Simulation summary

According to r²SCAN, K3NpO4(OH)2·2H2O (space group No. 14) has a high-frequency dielectric constant ε∞ of 2.68, an ε_ion of 3.77, a n of 1.64, a birefringence of 0.050, a sub-bandgap reflectance of 0.059 and an electronic polarizability volume of 18.8 Å³ per formula unit.

At the HSE06 level, BaInAlTe4 (space group P4/nbm) shows a high-frequency dielectric constant ε∞ of 6.66, a n of 2.58, a birefringence of 0.330, a sub-bandgap reflectance of 0.195 and an electronic polarizability volume of 40.5 Å³ per formula unit.